the gas-phase reaction Al(CH3CH(CH3)O)(CH3)2 + SiH3NHSiH3 → Al(N(SiH3)2)(CH3)2 + CH3CH(CH3)OH (second reactant: a molecular model of an imide bridge; surface modeled: silicon nitride) was studied in ωB97X-D3(BJ), where its 298 K reaction entropy at 1 bar equals -14.4 J/(mol K) and its ZPE correction to ΔH_rxn equals 2.7 kJ/mol.
the bimolecular gas-phase abstraction step H + IrCl(CO)₃ → Ir(CO)₃ + HCl was studied in ωB97X-D3(BJ), where its 298 K reaction entropy at 1 bar equals 46.9 J/(mol K) and its ZPE correction to ΔH_rxn equals 10.7 kJ/mol.
the gas-phase reaction MoO2Br2 + Si(OH)2(OSiH3)2 → MoO(OSi(OH)(OSiH3)2)(OH)Br2 (second reactant: a molecular model of a geminal silanol; surface modeled: silica) was studied in ωB97X-D3(BJ), where its 298 K reaction entropy at 1 bar equals -209.9 J/(mol K) and its ZPE correction to ΔH_rxn equals 5.6 kJ/mol.
the gas-phase reaction C6H5NH2 + Si(OH)(OSiH3)3 → H2O + Si(OSiH3)3(NHC6H5) (second reactant: a molecular model of a lone silanol; surface modeled: silica) was studied in ωB97X-D3(BJ), where its 298 K reaction entropy at 1 bar equals -48.0 J/(mol K) and its ZPE correction to ΔH_rxn equals -4.8 kJ/mol.
the insertion channel of the gas-phase SiCl₂ + Ga(CH₃)₃ reaction leading to Ga(SiCl₂CH₃)(CH₃)₂ was studied in ωB97X-D3(BJ), where its 298 K reaction entropy at 1 bar equals -152.1 J/(mol K) and its ZPE correction to ΔH_rxn equals 8.7 kJ/mol.
Within ωB97X-D3(BJ) (ωB97X-V for some structures), the gas-phase reaction Ru(C6H6) + Si(OH)4 → RuH(OSi(OH)3)(C6H6) (second reactant: a molecular model of a silanol, in a model with no Si-H; surface modeled: silica) is found to have a 298 K reaction entropy at 1 bar of -171.7 J/(mol K) and a ZPE correction to ΔH_rxn of 2.7 kJ/mol.
the vapor-phase ligand metathesis of Ir(CH₂CHCH₂)(CO)₃ with SiH₂Cl₂ giving IrCl(CO)₃ and SiH₂ClCH₂CHCH₂ was studied in ωB97X-D3(BJ), where its 298 K reaction entropy at 1 bar equals 31.1 J/(mol K) and its ZPE correction to ΔH_rxn equals -2.6 kJ/mol.
Within ωB97X-D3(BJ), the gas-phase reaction IrCl₃ + CH₃OH → Ir(CH₃O)Cl₂ + HCl (remark: a ground state's spin is unsure) is found to have a 298 K reaction entropy at 1 bar of -25.9 J/(mol K) and a ZPE correction to ΔH_rxn of -9.4 kJ/mol.
the gas-phase reaction Hf(MeCp)2(CH3)2 + cyclo[NHSiH2NHSiH2] → Hf(cyclo[NSiH2NHSiH2])(MeCp)(CH3)2 + MeCpH (second reactant: a molecular model of a silazane ring of two Si; surface modeled: silicon nitride; MeCpH: 1-methylcyclopentadiene) was studied in ωB97X-D3(BJ) (remark: a structure keeps a stray imaginary mode), where its 298 K reaction entropy at 1 bar equals 52.6 J/(mol K) and its ZPE correction to ΔH_rxn equals -9.5 kJ/mol.
the gas-phase ligand exchange Al(CH3CH(CH3)O)(CH3)2 + Zn(C2H5)2 → Al(C2H5)(CH3)2 + Zn(CH3CH(CH3)O)(C2H5) was studied in ωB97X-D3(BJ), where its 298 K reaction entropy at 1 bar equals 3.1 J/(mol K) and its ZPE correction to ΔH_rxn equals -2.1 kJ/mol.
the gas-phase abstraction Ru(C2H5)Cp(CO)2 + H → Ru(C2H4)Cp(CO)2 + H2 was studied in ωB97X-D3(BJ), where its 298 K reaction entropy at 1 bar equals 28.7 J/(mol K) and its ZPE correction to ΔH_rxn equals -12.6 kJ/mol.
the bimolecular gas-phase abstraction step H + ReF₆ → ReF₅ + HF was studied in ωB97X-D3(BJ), where its 298 K reaction entropy at 1 bar equals 48.6 J/(mol K) and its ZPE correction to ΔH_rxn equals 19.3 kJ/mol.
Within ωB97X-D3(BJ), the gas-phase protolysis WH2Cp2 + N2H4 → WH2(NH2NH)Cp + CpH is found to have a 298 K reaction entropy at 1 bar of 29.7 J/(mol K) and a ZPE correction to ΔH_rxn of -7.8 kJ/mol.
Within ωB97X-D3(BJ), the gas-phase reaction Hf(MeCp)2(CH3)2 + SiH3NHSiH3 → Hf(N(SiH3)2)(MeCp)(CH3)2 + MeCpH (second reactant: a molecular model of an imide bridge; surface modeled: silicon nitride; MeCpH: 1-methylcyclopentadiene) is found to have a 298 K reaction entropy at 1 bar of 32.3 J/(mol K) and a ZPE correction to ΔH_rxn of -7.8 kJ/mol.
the gas-phase reaction Ru(C2H5)Cp(CO)2 + cyclo[CH2SiH2CH2SiH2] → Ru(CH2SiH2CH2SiH2CH2CH3)Cp(CO)2 (second reactant: a molecular model of a carbosilane ring of two Si; surface modeled: a low-k organosilicate) was studied in ωB97X-D3(BJ), where its 298 K reaction entropy at 1 bar equals -171.9 J/(mol K) and its ZPE correction to ΔH_rxn equals 7.0 kJ/mol.
Within ωB97X-D3(BJ), W(CO)₅ + CH₃OH → WH(CH₃O)(CO)₅ (gas phase, oxidative addition) is found to have a 298 K reaction entropy at 1 bar of -151.5 J/(mol K) and a ZPE correction to ΔH_rxn of -6.7 kJ/mol.
Within ωB97X-D3(BJ), the reaction of InCl₃ with SiH₄ to form In(SiH₃)Cl₂ and HCl in the gas phase is found to have a 298 K reaction entropy at 1 bar of 20.6 J/(mol K) and a ZPE correction to ΔH_rxn of -2.6 kJ/mol.
Within ωB97X-D3(BJ), the gas-phase reaction WF6 + Si(OOH)(OSiH3)3 → W(OOSi(OSiH3)3)F5 + HF (second reactant: a molecular model of a hydroperoxide; surface modeled: silica) is found to have a 298 K reaction entropy at 1 bar of -27.0 J/(mol K) and a ZPE correction to ΔH_rxn of -7.9 kJ/mol.
Within ωB97X-D3(BJ), the gas-phase abstraction Ru(dmbd)(CO)3 + NH2 → Ru(CH3C(CH2)C(CH2)CH2)(CO)3 + NH3 (dmbd: 2,3-dimethylbutadiene) is found to have a 298 K reaction entropy at 1 bar of 4.7 J/(mol K) and a ZPE correction to ΔH_rxn of 3.7 kJ/mol.
Within ωB97X-D3(BJ), the gas-phase abstraction Ru(EtCp)2 + OH → Ru(cyclo[C(CHCH3)CHCHCHCH])(EtCp) + H2O is found to have a 298 K reaction entropy at 1 bar of 23.7 J/(mol K) and a ZPE correction to ΔH_rxn of -4.7 kJ/mol.
Within ωB97X-D3(BJ) (ωB97X-V for some structures), the gas-phase protolysis Ni(tmeda)Cl2 + HCOOH → Ni(tmeda)(HCOO)Cl + HCl (tmeda: tetramethylethylenediamine) is found to have a 298 K reaction entropy at 1 bar of -26.7 J/(mol K) and a ZPE correction to ΔH_rxn of -14.2 kJ/mol.
the gas-phase silylation ScCp3 + SiH4 → Sc(SiH3)Cp2 + CpH was studied in ωB97X-D3(BJ), where its 298 K reaction entropy at 1 bar equals 66.8 J/(mol K) and its ZPE correction to ΔH_rxn equals 1.2 kJ/mol.
Within ωB97X-D3(BJ), the gas-phase reaction between SiBr₄ and CH₃ yielding SiBr₃ and CH₃Br by abstraction is found to have a 298 K reaction entropy at 1 bar of 28.9 J/(mol K) and a ZPE correction to ΔH_rxn of 16.4 kJ/mol.
Within ωB97X-D3(BJ), the gas-phase reaction MoOCl4 + Si(O)(OSiH3)2 → MoO(OSiCl(OSiH3)2)Cl3 (second reactant: a molecular model of a silanone, which is an Si=O; surface modeled: silica) (remark: the new group bends back onto the metal, which a surface may not allow) is found to have a 298 K reaction entropy at 1 bar of -190.0 J/(mol K) and a ZPE correction to ΔH_rxn of 7.1 kJ/mol.